Calculated properties

formula; space group; case; theory; remark; result; experiment
Sn₂BAs; No. 63; -; r2SCAN+SOC; -; cell volume per atom 21 Å^3/atom; -
Cr₂PtPdNi₂; No. 123; -; PET-OMat-S (machine-learned potential); not the ground state; "VRH shear modulus G 98.30 GPa; modulus of elasticity (Hill average) 251.9 GPa; single-crystal elastic constant C11 370.4 GPa; single-crystal elastic constant C12 81.82 GPa; single-crystal elastic constant C13 138.5 GPa; single-crystal elastic constant C33 273.4 GPa"; -
In3Se4; R-3m; -3.6% uniaxial strain along [1-100], other dimensions held; rVV10; -; computed band gap 0.0 eV; In3Se4 (phase not stated): optical gap 0.55 eV (approximate, self-doped n-type)
GaB₂N₂P; No. 156; -; PET-OMAD-S (machine-learned potential); -; bulk modulus B_0 205 GPa; -